Calculated properties

According to PBE+D3, C15 ZrCo₂ has a spin moment of Zr of 0.00 μB and a spin moment of Co of 0.00 μB.
At the rev-vdW-DF2 level, cubic Zr₃Al in Pm3̄m shows a spin moment of Zr of 0.00 μB.
According to rVV10, CsCl-type ZrCo has a spin moment of Zr of 0.07 μB and a spin moment of Co of 1.03 μB.
According to vdW-DF2, hexagonal ZrCl₃ in P6₃/mcm has a spin moment of Zr of 0.00 μB.